Computed values

- Sc6NpO12 [R-3]: DFT-HSE06 calculated least direct gap 4.04 eV
- SnZnSbP [#24]: DFT-r2SCAN net magnetic moment 0.00 μB per atom